{"formula": "orthorhombic Rh5 Sb1 Sc2", "sg": "Pbam", "xc": "r²SCAN", "spin polarisation of the current, negative for the minority spin [%]": 0.00, "lowest plasma frequency of any direction [eV]": 2.50, "highest plasma frequency of any direction [eV]": 3.39, "resistivity times mean free path [10⁻¹⁶ Ω m²]": 19.1, "resistivity times mean free path, along the best axis [10⁻¹⁶ Ω m²]": 15.4, "resistivity times mean free path, along the worst axis [10⁻¹⁶ Ω m²]": 25.6}
{"formula": "CsCl-type RhGa", "xc": "r²SCAN", "spin polarisation of the current, negative for the minority spin [%]": 0.00, "lowest plasma frequency of any direction [eV]": 5.32, "highest plasma frequency of any direction [eV]": 5.32, "resistivity times mean free path [10⁻¹⁶ Ω m²]": 14.3, "resistivity times mean free path, along the best axis [10⁻¹⁶ Ω m²]": 14.3, "resistivity times mean free path, along the worst axis [10⁻¹⁶ Ω m²]": 14.3}
{"formula": "cubic Laves phase LaIr₂", "xc": "r²SCAN", "spin polarisation of the current, negative for the minority spin [%]": 0.00, "lowest plasma frequency of any direction [eV]": 2.51, "highest plasma frequency of any direction [eV]": 2.51, "resistivity times mean free path [10⁻¹⁶ Ω m²]": 31.7, "resistivity times mean free path, along the best axis [10⁻¹⁶ Ω m²]": 31.7, "resistivity times mean free path, along the worst axis [10⁻¹⁶ Ω m²]": 31.7}
{"formula": "TmFeAl", "sg": "Amm2", "xc": "r²SCAN", "spin polarisation of the current, negative for the minority spin [%]": 11, "lowest plasma frequency of any direction [eV]": 1.74, "highest plasma frequency of any direction [eV]": 2.57, "resistivity times mean free path [10⁻¹⁶ Ω m²]": 25.7, "resistivity times mean free path, along the best axis [10⁻¹⁶ Ω m²]": 20.8, "resistivity times mean free path, along the worst axis [10⁻¹⁶ Ω m²]": 40.1}
{"formula": "Tb2ZrAl9", "sg": "P4/mmm", "xc": "r²SCAN", "spin polarisation of the current, negative for the minority spin [%]": 0.00, "lowest plasma frequency of any direction [eV]": 5.11, "highest plasma frequency of any direction [eV]": 5.33, "resistivity times mean free path [10⁻¹⁶ Ω m²]": 17.3, "resistivity times mean free path, along the best axis [10⁻¹⁶ Ω m²]": 16.4, "resistivity times mean free path, along the worst axis [10⁻¹⁶ Ω m²]": 19.4}
{"formula": "TaNiGe", "sg": "Pnma", "xc": "r²SCAN", "spin polarisation of the current, negative for the minority spin [%]": 0.00, "lowest plasma frequency of any direction [eV]": 2.60, "highest plasma frequency of any direction [eV]": 3.38, "resistivity times mean free path [10⁻¹⁶ Ω m²]": 19.6, "resistivity times mean free path, along the best axis [10⁻¹⁶ Ω m²]": 14.3, "resistivity times mean free path, along the worst axis [10⁻¹⁶ Ω m²]": 24.1}
{"formula": "tetragonal Mn1 Rh2 Zr1", "sg": "P4/mmm", "xc": "r²SCAN", "spin polarisation of the current, negative for the minority spin [%]": -36, "lowest plasma frequency of any direction [eV]": 3.74, "highest plasma frequency of any direction [eV]": 5.09, "resistivity times mean free path [10⁻¹⁶ Ω m²]": 18.3, "resistivity times mean free path, along the best axis [10⁻¹⁶ Ω m²]": 11.8, "resistivity times mean free path, along the worst axis [10⁻¹⁶ Ω m²]": 25.4}
{"formula": "LaCuSn", "sg": "P63/mmc", "xc": "r²SCAN", "spin polarisation of the current, negative for the minority spin [%]": 0.00, "lowest plasma frequency of any direction [eV]": 1.29, "highest plasma frequency of any direction [eV]": 2.30, "resistivity times mean free path [10⁻¹⁶ Ω m²]": 63.8, "resistivity times mean free path, along the best axis [10⁻¹⁶ Ω m²]": 50.2, "resistivity times mean free path, along the worst axis [10⁻¹⁶ Ω m²]": 139.0}
{"formula": "tetragonal Ge2 Ir2 La1", "sg": "P4/nmm", "xc": "r²SCAN", "spin polarisation of the current, negative for the minority spin [%]": 0.00, "lowest plasma frequency of any direction [eV]": 2.04, "highest plasma frequency of any direction [eV]": 4.48, "resistivity times mean free path [10⁻¹⁶ Ω m²]": 16.1, "resistivity times mean free path, along the best axis [10⁻¹⁶ Ω m²]": 12.2, "resistivity times mean free path, along the worst axis [10⁻¹⁶ Ω m²]": 44.6}
{"formula": "Ag5Al4", "sg": "P-1", "xc": "r²SCAN", "spin polarisation of the current, negative for the minority spin [%]": 0.00, "lowest plasma frequency of any direction [eV]": 5.64, "highest plasma frequency of any direction [eV]": 6.30, "resistivity times mean free path [10⁻¹⁶ Ω m²]": 16.2, "resistivity times mean free path, along the best axis [10⁻¹⁶ Ω m²]": 15.2, "resistivity times mean free path, along the worst axis [10⁻¹⁶ Ω m²]": 17.0}
{"formula": "W3Al2Si4", "sg": "C2", "xc": "r²SCAN", "spin polarisation of the current, negative for the minority spin [%]": 0.00, "lowest plasma frequency of any direction [eV]": 2.08, "highest plasma frequency of any direction [eV]": 3.68, "resistivity times mean free path [10⁻¹⁶ Ω m²]": 24.2, "resistivity times mean free path, along the best axis [10⁻¹⁶ Ω m²]": 16.3, "resistivity times mean free path, along the worst axis [10⁻¹⁶ Ω m²]": 33.2}
{"formula": "orthorhombic Al6 Cu6 Y1", "sg": "Immm", "xc": "r²SCAN", "spin polarisation of the current, negative for the minority spin [%]": 0.00, "lowest plasma frequency of any direction [eV]": 4.82, "highest plasma frequency of any direction [eV]": 6.29, "resistivity times mean free path [10⁻¹⁶ Ω m²]": 14.5, "resistivity times mean free path, along the best axis [10⁻¹⁶ Ω m²]": 10.6, "resistivity times mean free path, along the worst axis [10⁻¹⁶ Ω m²]": 17.9}
{"formula": "rhombohedral Al7 Ta4 Zr2", "sg": "R3̄m", "xc": "r²SCAN", "spin polarisation of the current, negative for the minority spin [%]": 12, "lowest plasma frequency of any direction [eV]": 2.83, "highest plasma frequency of any direction [eV]": 3.21, "resistivity times mean free path [10⁻¹⁶ Ω m²]": 17.9, "resistivity times mean free path, along the best axis [10⁻¹⁶ Ω m²]": 16.8, "resistivity times mean free path, along the worst axis [10⁻¹⁶ Ω m²]": 20.5}
{"formula": "hexagonal Al3 Hf2 Pd1", "sg": "P6₃/mmc", "xc": "r²SCAN", "spin polarisation of the current, negative for the minority spin [%]": -24, "lowest plasma frequency of any direction [eV]": 2.98, "highest plasma frequency of any direction [eV]": 4.43, "resistivity times mean free path [10⁻¹⁶ Ω m²]": 15.8, "resistivity times mean free path, along the best axis [10⁻¹⁶ Ω m²]": 10.3, "resistivity times mean free path, along the worst axis [10⁻¹⁶ Ω m²]": 21.6}
{"formula": "hexagonal Ga1 Ge3 La1 Rh6", "sg": "P6̄m2", "xc": "r²SCAN", "spin polarisation of the current, negative for the minority spin [%]": 0.00, "lowest plasma frequency of any direction [eV]": 2.66, "highest plasma frequency of any direction [eV]": 3.48, "resistivity times mean free path [10⁻¹⁶ Ω m²]": 22.6, "resistivity times mean free path, along the best axis [10⁻¹⁶ Ω m²]": 17.3, "resistivity times mean free path, along the worst axis [10⁻¹⁶ Ω m²]": 26.6}
{"formula": "FeGa2Al6", "sg": "P-62m", "xc": "r²SCAN", "spin polarisation of the current, negative for the minority spin [%]": 0.00, "lowest plasma frequency of any direction [eV]": 2.91, "highest plasma frequency of any direction [eV]": 7.32, "resistivity times mean free path [10⁻¹⁶ Ω m²]": 17.4, "resistivity times mean free path, along the best axis [10⁻¹⁶ Ω m²]": 8.1, "resistivity times mean free path, along the worst axis [10⁻¹⁶ Ω m²]": 41.3}
{"formula": "Ta2Rh5Ge", "sg": "Pbam", "xc": "r²SCAN", "spin polarisation of the current, negative for the minority spin [%]": 0.00, "lowest plasma frequency of any direction [eV]": 2.44, "highest plasma frequency of any direction [eV]": 2.69, "resistivity times mean free path [10⁻¹⁶ Ω m²]": 19.1, "resistivity times mean free path, along the best axis [10⁻¹⁶ Ω m²]": 18.8, "resistivity times mean free path, along the worst axis [10⁻¹⁶ Ω m²]": 19.6}
{"formula": "hexagonal Al1 Ni1 Th1", "sg": "P6̄2m", "xc": "r²SCAN", "spin polarisation of the current, negative for the minority spin [%]": 0.00, "lowest plasma frequency of any direction [eV]": 2.18, "highest plasma frequency of any direction [eV]": 3.44, "resistivity times mean free path [10⁻¹⁶ Ω m²]": 28.4, "resistivity times mean free path, along the best axis [10⁻¹⁶ Ω m²]": 16.0, "resistivity times mean free path, along the worst axis [10⁻¹⁶ Ω m²]": 46.4}
{"formula": "L12 Zr₃Al", "xc": "r²SCAN", "spin polarisation of the current, negative for the minority spin [%]": 0.00, "lowest plasma frequency of any direction [eV]": 3.69, "highest plasma frequency of any direction [eV]": 3.69, "resistivity times mean free path [10⁻¹⁶ Ω m²]": 14.9, "resistivity times mean free path, along the best axis [10⁻¹⁶ Ω m²]": 14.9, "resistivity times mean free path, along the worst axis [10⁻¹⁶ Ω m²]": 14.9}
{"formula": "tetragonal Al4 Fe1 Mn3", "sg": "P4/mmm", "xc": "r²SCAN", "spin polarisation of the current, negative for the minority spin [%]": -30, "lowest plasma frequency of any direction [eV]": 3.21, "highest plasma frequency of any direction [eV]": 4.42, "resistivity times mean free path [10⁻¹⁶ Ω m²]": 16.1, "resistivity times mean free path, along the best axis [10⁻¹⁶ Ω m²]": 12.9, "resistivity times mean free path, along the worst axis [10⁻¹⁶ Ω m²]": 18.3}
{"formula": "tetragonal Ir2 Ni3", "sg": "I4/mmm", "xc": "r²SCAN", "spin polarisation of the current, negative for the minority spin [%]": 0.00, "lowest plasma frequency of any direction [eV]": 5.29, "highest plasma frequency of any direction [eV]": 6.42, "resistivity times mean free path [10⁻¹⁶ Ω m²]": 5.9, "resistivity times mean free path, along the best axis [10⁻¹⁶ Ω m²]": 5.3, "resistivity times mean free path, along the worst axis [10⁻¹⁶ Ω m²]": 7.5}
{"formula": "La3Cu4", "sg": "Cmcm", "xc": "r²SCAN", "spin polarisation of the current, negative for the minority spin [%]": 0.00, "lowest plasma frequency of any direction [eV]": 2.79, "highest plasma frequency of any direction [eV]": 2.94, "resistivity times mean free path [10⁻¹⁶ Ω m²]": 18.7, "resistivity times mean free path, along the best axis [10⁻¹⁶ Ω m²]": 17.9, "resistivity times mean free path, along the worst axis [10⁻¹⁶ Ω m²]": 19.2}
{"formula": "Fe3Co4Ge2", "sg": "P-3m1", "xc": "r²SCAN", "spin polarisation of the current, negative for the minority spin [%]": 89, "lowest plasma frequency of any direction [eV]": 5.11, "highest plasma frequency of any direction [eV]": 5.79, "resistivity times mean free path [10⁻¹⁶ Ω m²]": 11.8, "resistivity times mean free path, along the best axis [10⁻¹⁶ Ω m²]": 10.8, "resistivity times mean free path, along the worst axis [10⁻¹⁶ Ω m²]": 14.5}
{"formula": "orthorhombic In5 Mn1 Rh6", "sg": "Cmmm", "xc": "r²SCAN", "spin polarisation of the current, negative for the minority spin [%]": 0.00, "lowest plasma frequency of any direction [eV]": 2.28, "highest plasma frequency of any direction [eV]": 4.15, "resistivity times mean free path [10⁻¹⁶ Ω m²]": 30.8, "resistivity times mean free path, along the best axis [10⁻¹⁶ Ω m²]": 19.6, "resistivity times mean free path, along the worst axis [10⁻¹⁶ Ω m²]": 48.3}